Relaxed structures from a DFT study of interstitial H near the interface of amorphous La2O3 on amorphous SiO2

They can include metastable forms and reference structures, such as a clean host or a free molecule. Learned potentials proposed many of the starting structures, and made any amorphous part.

A periodic cell (HLa36O124Si35, charge -1), relaxed in r2SCAN:
196
Lattice="11 0 0 0 11 0 0 0 26.0342" pbc="T T T"
Si 1.283 3.906 0.07
La 4.848 10.439 0.099
O 5.662 8.091 0.247
O 0.884 8.205 0.313
La 1.266 0.876 0.457
O 7.337 10.833 0.553
O 9.901 0.436 0.81
La 8.635 3.002 0.801
O 0.029 3.268 0.867
O 2.645 3.385 0.857
La 10.235 6.485 0.926
O 2.948 10.461 1.09
La 2.732 6.997 1.375
O 5.985 3.266 1.566
O 8.689 4.99 2.18
La 7.218 9.025 2.506
O 5.323 10.567 2.451
O 0.785 6.094 2.6
O 9.498 8.36 2.551
La 6.365 5.345 2.818
O 1.191 0.955 2.856
O 8.501 2.026 2.853
O 4.028 5.738 2.909
La 10.015 0.073 3.274
O 2.613 8.283 3.311
La 2.663 3.836 3.382
La 6.24 1.564 3.467
La 3.015 10.598 3.487
O 6.36 7.5 3.993
O 3.862 2.096 4.156
La 0.196 7.632 4.23
La 9.54 3.994 4.25
O 7.938 10.237 4.41
O 6.881 4.001 4.526
O 0.94 3.72 4.945
O 0.501 9.968 4.919
O 10.063 1.708 5.006
La 3.997 7.321 4.984
O 9.656 5.967 5.525
O 3.669 4.99 5.602
O 6.244 1.4 5.775
La 1.112 1.488 5.807
O 3.412 9.944 5.846
O 1.753 7.314 6.004
La 7.548 8.393 6.084
La 5.361 3.55 6.289
La 8.414 0.998 6.444
La 1.628 5.092 6.851
O 5.45 7.981 6.894
La 1.543 9.422 7.109
O 8.748 3.107 7.544
O 10.646 0.29 7.632
O 7.465 10.237 7.594
La 4.999 10.507 7.601
O 1.515 2.735 7.678
La 8.857 5.622 7.83
O 8.989 7.924 7.9
O 6.383 4.943 8.038
O 5.149 2.017 8.299
O 2.846 10.813 8.549
O 0.006 5.178 8.593
H 2.47 7.858 8.737
O 3.067 5.077 8.851
La 4.824 6.704 8.995
La 10.581 2.763 9.133
La 9.428 9.876 9.139
La 7.049 2.976 9.3
La 3.138 2.443 9.378
O 5.049 9.105 9.708
O 8.885 1.33 10.008
O 8.656 4.509 10.16
La 1.414 5.873 10.395
O 0.276 8.94 10.492
O 1.203 3.505 10.719
La 2.77 9.721 10.697
O 6.221 6.533 11.084
O 2.656 1.048 11.165
O 3.296 7.145 11.178
O 8.509 9.788 11.368
O 4.175 3.692 11.502
O 6.531 2.295 11.565
La 6.364 8.818 11.575
La 8.104 5.353 12.129
La 8.526 1.084 12.211
Si 5.401 3.098 12.391
O 4.896 10.482 12.384
La 2.021 2.54 12.646
O 10.72 6.26 12.578
La 10.365 8.774 12.586
La 4.334 6.036 12.799
O 10.993 1.396 12.969
O 6.054 4.371 13.146
O 1.647 9.605 13.053
O 8.843 3.314 13.235
O 1.984 5.035 13.164
O 8.254 7.615 13.336
O 4.656 2.031 13.417
Si 4.793 0.412 13.665
Si 0.605 5.613 13.773
O 5.74 7.704 13.856
O 9.533 10.629 14.044
Si 10.631 0.74 14.415
O 3.425 0.121 14.492
Si 2.121 10.147 14.476
O 6.176 0.264 14.561
O 10.776 4.472 14.609
Si 7.192 7.736 14.556
Si 9.493 3.45 14.691
O 0.978 6.797 14.884
O 0.946 0.085 15.151
O 10.015 2.016 15.281
O 3.558 6.325 15.406
O 2.533 8.864 15.404
O 7.398 9.087 15.45
O 7.475 6.529 15.624
O 8.339 4.048 15.695
Si 2.248 7.322 15.727
Si 6.753 10.49 15.869
O 5.684 4.733 16.159
Si 7.289 5.104 16.328
Si 4.274 5.386 16.579
O 7.848 0.395 16.659
O 3.153 4.267 16.938
O 5.497 10.263 16.874
O 2.1 7.252 17.347
O 0.981 2.88 17.713
O 4.511 6.374 17.843
O 7.626 5.161 17.933
Si 8.295 1.148 18.007
O 9.904 1.323 18.125
O 7.582 2.595 18.154
Si 2.386 3.537 18.162
Si 3.357 7.398 18.377
O 3.92 8.891 18.447
Si 5.187 9.876 18.401
O 3.394 2.382 18.662
Si 10.767 2.548 18.742
O 9.777 3.829 18.896
Si 8.154 3.943 18.861
O 6.506 9.157 19.055
O 4.806 0.212 19.238
O 7.834 0.357 19.329
O 1.948 4.576 19.338
Si 3.753 1.289 19.793
O 2.908 6.945 19.837
Si 7.575 9.933 20.004
O 0.388 2.184 20.204
O 9.017 9.225 20.239
O 2.417 0.515 20.279
O 7.63 4.061 20.387
Si 2.503 5.54 20.512
O 4.401 2.131 21.022
Si 1.091 1.009 21.086
O 3.817 4.785 21.059
O 0.298 8.22 21.192
O 0.015 10.82 21.171
Si 10.227 9.424 21.326
O 6.798 10.174 21.392
O 1.474 5.948 21.704
Si 4.383 3.514 21.86
Si 7.442 3.826 21.971
Si 1.309 7.495 22.237
O 2.825 8.12 22.224
O 5.864 3.877 22.34
O 1.617 1.554 22.517
O 7.99 2.373 22.473
O 8.135 5.014 22.796
O 9.516 9.417 22.763
Si 6.26 10.121 22.884
O 4.707 9.714 23.064
O 3.485 3.33 23.194
Si 3.829 8.395 23.444
O 6.328 0.582 23.568
O 0.79 7.765 23.738
O 7.125 9.052 23.73
Si 2.426 2.199 23.776
O 4.862 7.213 23.796
Si 7.517 1.672 23.875
Si 8.704 8.716 23.946
O 8.938 7.14 24.01
Si 8.267 5.676 24.271
O 8.752 0.854 24.551
O 1.329 3.007 24.672
O 0.905 10.345 24.708
O 3.329 1.336 24.798
O 2.996 8.691 24.815
O 6.944 2.733 24.913
Si 1.286 8.835 24.934
O 6.81 5.949 24.964
O 9.165 4.902 25.312
Si 5.472 6.829 25.283
O 9.129 9.316 25.38
La 4.795 3.488 25.735
O 1.272 5.481 25.921
Si 8.776 10.843 25.873
O 4.478 5.773 25.985

A periodic cell (HLa36O124Si35, net moment 1 μB), relaxed in r2SCAN:
196
Lattice="11 0 0 0 11 0 0 0 26.0342" pbc="T T T"
La 4.784 10.388 0.034
Si 1.296 3.867 0.112
O 1.412 5.455 0.082
O 5.51 7.932 0.222
O 0.924 8.1 0.353
La 1.292 0.78 0.459
O 7.342 10.811 0.709
O 9.908 0.418 0.818
La 8.592 3.044 0.811
O 2.623 3.203 0.831
O 0.019 3.35 0.982
La 10.337 6.38 1.014
O 2.89 10.237 1.105
La 2.99 7.159 1.249
O 6.197 3.347 1.59
O 8.67 5.005 2.303
La 7.219 8.682 2.304
O 5.274 10.097 2.43
O 9.605 8.24 2.613
O 4.178 5.768 2.794
O 1.204 0.792 2.865
O 8.502 2.025 2.886
O 0.682 5.706 2.879
La 6.252 1.188 3.026
La 2.689 3.939 3.143
La 6.482 4.962 3.255
La 9.982 10.996 3.273
O 2.617 8.19 3.379
La 3.047 10.56 3.463
O 3.971 2.072 3.728
La 10.13 3.978 3.973
O 7.837 10.237 4.017
O 6.558 7.317 4.083
La 0.302 7.604 4.257
O 1.25 3.486 4.9
La 4.135 7.156 4.895
O 10.027 1.682 5.033
O 6.657 3.442 5.005
O 0.363 9.862 5.043
O 5.8 0.73 5.497
O 3.768 4.921 5.476
O 10.24 5.669 5.612
La 1.069 1.327 5.91
La 4.594 2.687 5.876
La 7.53 8.791 5.893
La 7.979 1.592 5.994
O 1.966 7.35 6.102
O 2.949 10.846 6.215
La 1.627 5.097 6.733
O 5.397 8.326 6.712
H 6.055 5.148 7.168
La 1.419 9.308 7.237
O 7.613 10.696 7.398
O 9.12 8.159 7.546
O 8.851 3.202 7.609
La 5.017 10.541 7.629
O 1.805 2.824 7.678
La 9.046 5.782 7.72
O 10.991 0.343 7.991
O 6.428 5.319 8.044
O 5.217 2.094 8.181
O 0.08 5.307 8.566
O 3.173 9.216 8.697
O 3.022 5.461 8.871
La 9.218 10.13 8.982
La 10.761 2.713 9.059
La 4.795 7.175 9.059
La 7.18 3.089 9.22
La 3.357 3.048 9.389
O 5.837 9.241 9.605
O 8.962 1.517 10.043
O 8.53 4.802 10.064
La 1.301 6.1 10.434
O 0.451 8.697 10.542
O 1.243 3.697 10.664
O 2.645 1.248 10.787
La 2.634 9.823 10.893
O 3.316 7.434 11.14
O 6.139 6.701 11.18
O 8.632 9.934 11.351
O 6.577 2.49 11.522
O 4.204 3.865 11.563
La 6.475 8.978 11.709
La 8.072 5.465 12.117
La 8.591 1.234 12.234
Si 5.449 3.227 12.413
O 4.768 10.547 12.371
La 2.054 2.637 12.515
O 10.667 6.322 12.599
La 10.333 8.832 12.602
La 4.344 6.191 12.789
O 0.093 1.497 13.014
O 1.957 5.13 13.116
O 1.571 9.747 13.124
O 8.893 3.446 13.224
O 6.065 4.489 13.203
O 4.682 2.097 13.355
O 8.222 7.721 13.357
Si 4.752 0.482 13.661
Si 0.593 5.694 13.779
O 5.723 7.773 13.947
O 9.556 10.749 14.01
Si 10.656 0.838 14.448
O 3.369 0.263 14.49
O 6.129 0.268 14.537
Si 7.185 7.801 14.618
Si 2.089 10.253 14.554
Si 9.501 3.56 14.708
O 10.79 4.573 14.658
O 0.987 6.913 14.845
O 0.913 0.156 15.253
O 9.998 2.109 15.272
O 3.538 6.381 15.404
O 2.558 8.945 15.409
O 7.415 9.165 15.481
O 8.324 4.119 15.697
O 7.505 6.598 15.665
Si 2.248 7.399 15.73
Si 6.709 10.545 15.886
O 5.677 4.81 16.157
Si 7.279 5.168 16.357
O 7.781 0.488 16.646
Si 4.255 5.438 16.581
O 3.145 4.306 16.931
O 5.452 10.294 16.879
O 2.076 7.313 17.342
O 0.956 2.927 17.693
O 4.483 6.425 17.844
Si 8.254 1.202 18.011
O 7.6 5.207 17.961
O 9.864 1.376 18.086
Si 2.37 3.563 18.149
O 7.54 2.645 18.174
Si 3.325 7.436 18.392
Si 5.148 9.915 18.416
O 3.881 8.931 18.468
O 3.363 2.395 18.642
Si 10.736 2.59 18.715
O 9.752 3.873 18.882
Si 8.13 3.983 18.885
O 6.468 9.201 19.07
O 4.773 0.251 19.249
O 7.816 0.386 19.324
O 1.95 4.588 19.339
Si 3.713 1.326 19.801
O 2.879 6.959 19.842
Si 7.529 9.98 20.026
O 0.34 2.202 20.175
O 2.379 0.553 20.293
O 8.954 9.255 20.297
O 7.624 4.071 20.417
Si 2.478 5.552 20.523
O 4.359 2.172 21.024
Si 1.036 1.042 21.076
O 3.779 4.815 21.121
O 0.22 8.233 21.238
O 10.973 10.84 21.176
Si 10.173 9.457 21.371
O 6.74 10.242 21.408
O 1.413 5.947 21.686
Si 4.355 3.533 21.901
Si 7.431 3.793 21.996
Si 1.242 7.479 22.245
O 2.748 8.128 22.22
O 5.85 3.874 22.363
O 1.516 1.62 22.508
O 7.947 2.311 22.464
O 8.185 4.925 22.845
O 9.483 9.475 22.824
Si 6.195 10.146 22.896
O 4.648 9.708 23.072
O 3.466 3.306 23.239
Si 3.792 8.361 23.412
O 6.247 0.597 23.62
O 4.846 7.183 23.708
Si 2.345 2.214 23.776
O 0.742 7.677 23.768
O 7.07 9.09 23.75
Si 7.49 1.644 23.886
O 8.873 7.154 23.937
Si 8.646 8.729 23.964
Si 8.267 5.68 24.275
O 8.679 0.781 24.587
O 1.253 3.038 24.689
O 3.182 1.255 24.76
O 2.961 8.605 24.801
O 0.841 10.244 24.755
O 6.999 2.753 24.915
O 6.789 5.907 24.918
Si 1.254 8.74 24.952
Si 5.402 6.697 25.191
O 9.178 4.989 25.377
O 9.03 9.267 25.446
La 4.828 3.305 25.791
O 4.367 5.632 25.801
Si 8.743 10.817 25.935

A periodic cell (HLa36O124Si35, charge +2, net moment 1 μB), relaxed in r2SCAN:
196
Lattice="11 0 0 0 11 0 0 0 26.0342" pbc="T T T"
Si 1.435 3.833 0.048
O 4.654 5.76 0.112
O 0.92 8.118 0.348
O 5.755 8.114 0.271
La 1.351 0.806 0.47
O 7.41 10.863 0.531
La 8.713 2.925 0.733
O 9.967 0.441 0.81
O 2.774 3.252 0.823
La 10.46 6.208 0.777
O 0.138 3.407 0.926
O 3.044 10.404 1.107
La 2.868 7.075 1.355
O 6.13 3.253 1.506
O 8.813 4.985 2.138
La 7.241 9.035 2.376
O 5.421 10.599 2.433
O 0.995 6.064 2.547
La 6.486 5.316 2.679
O 8.618 2.043 2.842
O 4.13 5.737 2.939
O 9.514 8.545 2.862
O 1.311 0.882 2.953
La 10.054 0.023 3.296
La 2.716 3.821 3.281
La 6.368 1.568 3.426
O 2.762 8.306 3.391
La 3.203 10.64 3.463
O 6.445 7.533 3.94
O 4.027 2.152 4.08
La 0.287 7.591 4.149
La 9.646 3.919 4.174
O 7.901 10.397 4.401
O 6.915 3.998 4.479
O 0.988 3.661 4.832
La 4.087 7.088 4.878
O 0.39 9.855 5.049
O 10.106 1.661 5.064
O 3.569 4.915 5.569
O 9.992 5.844 5.578
La 1.261 1.478 5.734
O 6.226 1.359 5.872
La 7.812 8.528 5.856
O 1.88 7.36 6.054
O 3.105 10.687 6.13
La 5.33 3.514 6.164
La 8.446 1.042 6.458
La 1.441 5.119 6.72
O 5.747 7.484 6.88
H 6.001 6.536 7.061
La 1.409 9.357 7.078
O 7.399 10.193 7.5
O 1.607 2.788 7.643
O 8.749 3.16 7.577
La 5.048 10.792 7.574
O 9.258 8.049 7.66
O 10.715 0.313 7.801
La 8.863 5.692 7.77
O 6.234 4.981 7.944
O 5.055 2.009 8.336
O 10.913 5.181 8.574
O 3.231 9.095 8.604
O 2.846 5.395 8.882
La 10.639 2.667 9.051
La 4.613 6.908 9.175
La 9.393 9.873 9.155
La 7.048 3.114 9.274
La 3.19 2.982 9.365
O 5.071 9.348 9.766
O 8.85 1.407 9.996
O 8.455 4.773 10.131
La 1.122 5.977 10.471
O 0.247 8.861 10.513
O 1.124 3.634 10.689
O 2.511 1.159 10.756
La 2.658 9.799 10.912
O 6.016 6.715 11.151
O 3.114 7.282 11.164
O 8.461 9.832 11.375
O 4.113 3.818 11.521
O 6.498 2.455 11.558
La 6.327 8.927 11.764
La 8.502 1.198 12.209
La 7.987 5.427 12.188
Si 5.343 3.197 12.406
O 4.685 10.517 12.448
La 1.962 2.565 12.535
O 10.603 6.309 12.635
La 10.256 8.819 12.67
La 4.194 6.133 12.86
O 0.001 1.453 13.011
O 1.865 5.056 13.142
O 1.546 9.726 13.103
O 8.825 3.402 13.213
O 5.941 4.478 13.187
O 8.126 7.694 13.344
O 4.571 2.083 13.358
Si 4.676 0.48 13.725
Si 0.519 5.655 13.82
O 5.644 7.764 13.91
O 9.456 10.716 13.995
Si 10.562 0.798 14.449
O 3.284 0.263 14.536
O 6.07 0.298 14.574
Si 7.1 7.78 14.619
Si 2.025 10.223 14.558
Si 9.418 3.514 14.709
O 10.696 4.539 14.675
O 0.934 6.868 14.878
O 0.812 0.09 15.236
O 9.913 2.066 15.274
O 3.484 6.358 15.421
O 2.496 8.913 15.399
O 7.341 9.153 15.447
O 7.411 6.567 15.647
O 8.227 4.083 15.663
Si 2.193 7.375 15.762
Si 6.663 10.536 15.904
O 5.612 4.774 16.166
Si 7.21 5.135 16.357
Si 4.199 5.41 16.605
O 7.758 0.43 16.689
O 3.081 4.292 16.944
O 5.398 10.259 16.872
O 2.047 7.316 17.372
O 0.941 2.883 17.736
O 7.582 5.167 17.944
O 4.445 6.401 17.858
Si 8.247 1.155 18.048
O 9.857 1.338 18.116
O 7.527 2.597 18.192
Si 2.357 3.522 18.176
Si 3.302 7.422 18.419
Si 5.16 9.877 18.422
O 3.887 8.904 18.517
O 3.391 2.369 18.625
Si 10.725 2.548 18.762
O 9.73 3.828 18.926
Si 8.109 3.95 18.881
O 6.514 9.157 19.001
O 4.824 0.221 19.259
O 7.836 0.339 19.373
O 1.957 4.531 19.389
Si 3.747 1.295 19.776
O 2.848 6.933 19.864
Si 7.582 9.886 19.992
O 2.409 0.517 20.249
O 0.351 2.165 20.219
O 9.027 9.183 20.242
O 7.561 4.082 20.397
Si 2.497 5.515 20.546
O 4.377 2.146 21.012
Si 1.083 0.985 21.067
O 3.832 4.806 21.114
O 0.34 8.197 21.215
O 0.018 10.787 21.162
Si 10.247 9.386 21.316
O 6.778 10.038 21.385
O 1.475 5.908 21.753
Si 4.377 3.507 21.877
Si 7.424 3.819 21.975
Si 1.336 7.459 22.26
O 2.87 8.055 22.286
O 5.856 3.83 22.412
O 1.629 1.492 22.514
O 8.014 2.37 22.453
O 8.116 5.025 22.786
O 9.558 9.368 22.772
Si 6.32 10.016 22.897
O 3.485 3.287 23.223
O 4.769 9.634 23.192
Si 3.873 8.306 23.505
O 6.432 0.488 23.563
O 7.188 8.945 23.744
Si 7.585 1.623 23.835
Si 2.458 2.108 23.76
O 0.814 7.729 23.77
O 4.901 7.119 23.879
Si 8.776 8.661 23.966
O 9.05 7.088 24.097
Si 8.334 5.633 24.26
O 8.848 0.858 24.535
O 1.358 2.867 24.715
O 3.384 1.236 24.768
O 0.96 10.289 24.787
O 6.994 2.658 24.9
O 3.032 8.605 24.88
O 6.919 5.923 25.041
Si 1.322 8.767 24.966
O 9.248 4.775 25.232
Si 5.583 6.813 25.345
O 9.182 9.303 25.396
La 4.905 3.493 25.642
O 1.527 5.406 25.846
Si 8.855 10.842 25.847
La 4.901 10.473 26.025

A periodic cell (HLa36O124Si35, charge +1), relaxed in r2SCAN:
196
Lattice="11 0 0 0 11 0 0 0 26.0342" pbc="T T T"
Si 1.395 3.91 0.082
O 5.734 8.077 0.19
O 1.001 8.176 0.397
La 1.328 0.814 0.451
O 7.371 0.013 0.663
La 8.736 3.085 0.719
O 9.955 0.468 0.831
O 2.787 3.367 0.784
La 10.421 6.413 0.911
O 0.168 3.401 1.027
O 3.04 10.423 1.067
La 2.928 7.028 1.382
O 6.287 3.373 1.509
O 8.786 5.114 2.178
La 7.282 8.855 2.326
O 5.405 10.324 2.37
O 1.013 5.936 2.654
O 9.623 8.465 2.74
O 1.246 0.707 2.848
O 8.707 2.178 2.812
O 4.265 5.694 2.844
La 6.489 1.361 3.042
La 6.655 5.139 3.139
La 2.78 3.838 3.202
La 10.081 10.978 3.314
O 2.758 8.242 3.456
La 3.204 10.641 3.458
O 4.222 2.049 3.576
La 10.141 3.872 4.012
O 6.522 7.422 3.957
La 0.432 7.592 4.244
O 7.793 10.422 4.242
O 1.334 3.307 4.929
O 10.124 1.621 5.044
La 4.111 7.047 4.982
O 7.959 4.667 5.13
O 6.599 2.332 5.211
O 0.408 9.795 5.28
H 7.452 3.864 5.387
O 3.742 4.781 5.474
O 10.557 5.694 5.526
O 3.496 0.381 5.861
La 4.487 2.567 5.942
La 7.468 8.671 5.931
La 1.098 1.094 6.149
O 1.978 7.284 6.223
La 8.343 1.256 6.35
La 1.589 4.945 6.761
O 5.309 8.212 6.762
La 8.93 5.62 7.417
O 9.204 8.107 7.434
O 7.269 10.433 7.447
La 0.733 8.814 7.479
O 8.781 3.188 7.621
O 10.414 0.363 7.783
O 1.566 2.684 7.836
La 4.716 10.352 7.767
O 5.044 1.908 8.188
O 6.564 5.286 8.264
O 2.456 9.909 8.439
O 10.969 5.319 8.517
O 2.994 5.241 8.888
La 4.87 6.705 9.025
La 9.049 10.063 9.115
La 10.491 2.795 9.248
La 6.968 3.188 9.16
La 3.189 2.819 9.478
O 4.991 9.093 9.757
O 8.715 1.35 10.002
O 8.71 4.39 10.269
O 0.102 8.804 10.286
La 1.194 5.924 10.472
O 1.14 3.614 10.749
La 2.606 9.759 10.786
O 2.56 1.145 10.973
O 6.046 6.567 11.141
O 3.071 7.269 11.143
O 8.327 9.841 11.35
O 6.374 2.513 11.458
O 4.005 3.838 11.612
La 6.231 8.839 11.713
La 7.988 5.347 12.12
La 8.321 1.198 12.195
Si 5.285 3.214 12.417
O 4.731 10.527 12.384
La 10.171 8.809 12.514
La 1.923 2.557 12.65
O 10.608 6.328 12.608
La 4.163 6.117 12.826
O 10.887 1.46 12.926
O 1.447 9.664 13.006
O 5.915 4.467 13.208
O 1.841 5.06 13.184
O 8.682 3.341 13.26
O 8.117 7.665 13.32
O 4.575 2.07 13.383
Si 4.646 0.455 13.675
Si 0.476 5.657 13.814
O 5.626 7.724 13.912
O 9.376 10.694 13.927
O 3.212 0.22 14.412
Si 10.483 0.779 14.357
Si 1.947 10.183 14.442
O 5.997 0.261 14.591
O 10.623 4.513 14.608
Si 7.094 7.76 14.59
Si 9.354 3.481 14.71
O 0.866 6.822 14.931
O 0.757 0.081 15.121
O 9.888 2.035 15.248
O 2.431 8.898 15.317
O 3.449 6.368 15.421
O 7.313 9.132 15.44
O 7.423 6.559 15.638
O 8.215 4.059 15.722
Si 2.147 7.374 15.744
Si 6.644 10.517 15.896
O 5.594 4.8 16.183
Si 7.198 5.143 16.362
O 7.748 0.455 16.626
Si 4.184 5.449 16.607
O 5.43 10.253 16.934
O 3.074 4.33 16.981
O 2.026 7.371 17.361
O 0.941 2.907 17.741
O 4.428 6.46 17.847
Si 8.241 1.179 17.983
O 7.557 5.19 17.957
O 9.85 1.367 18.072
O 7.516 2.614 18.18
Si 2.348 3.551 18.2
Si 3.274 7.465 18.412
O 3.851 8.948 18.549
Si 5.142 9.9 18.477
O 3.382 2.4 18.654
Si 10.71 2.566 18.745
O 9.719 3.848 18.907
Si 8.097 3.966 18.873
O 6.457 9.167 19.129
O 4.803 0.257 19.296
O 7.835 0.34 19.29
O 1.931 4.542 19.423
Si 3.736 1.338 19.817
O 2.811 6.956 19.849
Si 7.557 9.959 20.029
O 0.31 2.175 20.21
O 2.398 0.569 20.301
O 8.982 9.241 20.332
O 7.571 4.095 20.399
Si 2.477 5.55 20.558
O 4.372 2.199 21.043
Si 1.062 1.039 21.099
O 3.821 4.857 21.128
O 0.021 10.82 21.217
O 0.242 8.214 21.292
Si 10.204 9.448 21.4
O 6.796 10.289 21.415
O 1.456 5.943 21.764
Si 4.375 3.566 21.904
Si 7.435 3.845 21.979
O 2.794 8.14 22.243
Si 1.286 7.484 22.291
O 7.993 2.377 22.446
O 5.865 3.897 22.408
O 1.588 1.605 22.53
O 8.182 5.01 22.802
O 9.524 9.491 22.861
Si 6.241 10.193 22.888
O 4.688 9.77 23.069
O 3.486 3.358 23.252
Si 3.85 8.41 23.411
O 6.317 0.636 23.625
O 4.941 7.264 23.715
Si 2.427 2.204 23.789
O 0.813 7.713 23.822
O 7.097 9.132 23.757
Si 7.55 1.698 23.86
O 8.889 7.202 24.03
Si 8.666 8.78 23.999
Si 8.298 5.704 24.256
O 8.77 0.873 24.565
O 1.311 2.969 24.73
O 3.322 1.294 24.778
O 3.055 8.66 24.825
O 0.923 10.283 24.772
O 7.046 2.8 24.892
O 6.814 5.882 24.939
Si 1.347 8.783 24.982
Si 5.51 6.835 25.202
O 9.254 4.984 25.299
O 9.027 9.348 25.48
La 4.948 3.583 25.699
O 1.411 5.488 25.922
O 4.443 5.821 25.853
Si 8.79 10.918 25.92
La 4.866 10.407 26.014

A periodic cell (HLa36O124Si35, charge +1), relaxed in r2SCAN:
196
Lattice="11 0 0 0 11 0 0 0 26.0342" pbc="T T T"
O 5.772 8.005 0.143
La 4.762 10.281 0.072
La 1.188 0.792 0.283
O 0.995 8.05 0.438
O 2.693 3.462 0.58
O 7.251 10.931 0.633
O 9.846 0.379 0.847
La 8.599 2.964 0.793
O 0.098 3.228 0.901
La 10.199 6.42 0.906
O 2.873 10.526 1.103
La 2.721 6.622 1.439
O 6.081 3.164 1.465
O 8.659 4.931 2.265
La 7.256 8.614 2.258
O 5.261 10.091 2.353
O 9.582 8.11 2.551
O 0.7 5.738 2.69
O 1.231 1.119 2.765
O 8.544 2.051 2.893
La 2.483 3.307 2.945
La 6.333 1.063 3.116
O 4 5.306 3.102
La 6.377 4.816 3.171
La 10.052 0.14 3.307
O 2.676 8.059 3.308
La 2.893 10.518 3.44
O 3.999 1.755 3.594
La 10.175 4.038 3.938
O 6.438 7.253 3.947
O 7.894 10.239 3.874
La 0.319 7.603 4.187
O 0.66 9.929 4.737
O 6.486 3.255 4.827
La 4.156 7.085 4.898
O 1.478 3.518 5.014
O 10.013 1.79 5.084
O 5.865 0.612 5.522
O 10.239 5.66 5.529
La 4.465 2.45 5.816
La 7.352 8.99 5.854
O 1.967 7.312 6.011
La 7.958 1.74 6.106
La 0.957 1.424 6.205
O 2.979 0.165 6.311
O 4.152 4.97 6.25
O 5.235 8.436 6.596
H 4.882 5.093 6.896
La 1.564 5.167 6.88
La 1.608 9.331 7.179
O 8.914 8.207 7.373
O 7.622 10.815 7.423
O 8.665 3.366 7.615
La 8.88 5.912 7.661
La 5.061 10.601 7.814
O 1.438 2.951 7.914
O 0.042 10.951 7.854
O 5.09 2.142 8.119
O 6.422 5.46 8.215
O 10.982 5.575 8.588
O 3.212 9.353 8.756
O 2.938 5.533 8.949
La 9.188 10.133 8.984
La 4.889 7.094 9.078
La 6.914 3.424 9.181
La 3.188 3.085 9.445
La 10.477 3.174 9.384
O 5.999 9.185 9.535
O 8.998 1.475 10.023
O 8.695 4.709 10.162
La 1.303 6.283 10.518
O 0.474 8.673 10.627
O 1.214 3.836 10.795
O 2.627 1.323 10.879
La 2.591 9.883 10.963
O 6.177 6.67 11.216
O 3.366 7.52 11.198
O 8.61 9.921 11.368
O 6.558 2.567 11.479
O 4.19 3.909 11.557
La 6.471 8.958 11.718
La 8.543 1.248 12.178
La 8.079 5.466 12.188
O 4.781 10.574 12.338
Si 5.434 3.262 12.405
La 2.045 2.709 12.622
O 10.671 6.364 12.659
La 10.294 8.861 12.671
La 4.333 6.216 12.841
O 0.091 1.536 13.018
O 8.896 3.443 13.228
O 6.047 4.505 13.229
O 1.977 5.195 13.209
O 1.542 9.741 13.165
O 4.685 2.116 13.341
O 8.2 7.717 13.371
Si 4.745 0.5 13.639
Si 0.59 5.737 13.844
O 5.709 7.8 13.971
O 9.533 10.793 14.004
Si 10.638 0.875 14.444
O 3.352 0.285 14.454
O 6.109 0.267 14.528
Si 7.172 7.812 14.639
Si 2.071 10.279 14.579
Si 9.492 3.57 14.718
O 10.779 4.59 14.68
O 0.959 6.95 14.922
O 0.897 0.196 15.257
O 9.993 2.132 15.293
O 3.53 6.432 15.45
O 2.544 8.991 15.457
O 7.432 9.181 15.475
O 8.299 4.132 15.684
O 7.489 6.612 15.686
Si 2.236 7.444 15.781
Si 6.695 10.545 15.874
O 5.658 4.833 16.178
Si 7.264 5.175 16.366
O 7.755 0.489 16.646
Si 4.239 5.464 16.61
O 3.123 4.33 16.939
O 5.438 10.254 16.858
O 2.069 7.353 17.392
O 0.954 2.931 17.706
O 4.467 6.425 17.894
Si 8.263 1.186 18.002
O 9.872 1.365 18.049
O 7.608 5.193 17.964
O 7.54 2.622 18.18
Si 2.371 3.561 18.152
Si 3.319 7.45 18.436
Si 5.173 9.902 18.408
O 3.899 8.935 18.527
O 3.376 2.386 18.61
Si 10.736 2.56 18.716
O 9.748 3.837 18.924
Si 8.127 3.962 18.881
O 6.504 9.19 19.043
O 4.828 0.261 19.219
O 7.881 0.355 19.326
O 1.968 4.557 19.376
Si 3.731 1.304 19.752
O 2.852 6.964 19.879
Si 7.557 9.953 20.017
O 2.404 0.499 20.217
O 0.337 2.119 20.166
O 8.959 9.204 20.346
O 7.581 4.061 20.402
Si 2.51 5.535 20.537
Si 1.067 0.954 21.028
O 4.347 2.153 20.997
O 3.859 4.829 21.082
O 0.022 10.74 21.191
O 0.209 8.127 21.302
Si 10.19 9.377 21.407
O 6.732 10.232 21.379
O 1.48 5.883 21.75
Si 4.372 3.52 21.852
Si 7.434 3.767 21.972
Si 1.262 7.41 22.301
O 2.742 8.118 22.261
O 7.987 2.294 22.431
O 5.857 3.805 22.395
O 1.596 1.512 22.457
O 8.177 4.926 22.805
O 9.524 9.385 22.878
Si 6.209 10.118 22.869
O 4.662 9.693 23.079
O 3.445 3.332 23.181
Si 3.8 8.358 23.431
O 6.296 0.559 23.605
Si 2.381 2.18 23.702
O 4.834 7.161 23.74
O 7.074 9.026 23.685
Si 7.533 1.613 23.843
O 0.798 7.59 23.841
Si 8.628 8.683 23.998
O 8.837 7.099 24.105
Si 8.223 5.595 24.272
O 8.732 0.772 24.564
O 1.203 2.944 24.568
O 3.237 1.29 24.736
O 0.818 10.134 24.778
O 7.035 2.726 24.867
O 6.705 5.754 24.876
O 3.016 8.624 24.851
Si 1.309 8.655 25.019
Si 5.452 6.752 25.212
O 9.113 4.864 25.361
O 8.941 9.258 25.49
La 4.91 3.485 25.575
O 1.162 5.449 25.846
Si 8.682 10.826 25.926
Si 1.231 3.872 25.955
O 4.426 5.75 25.952
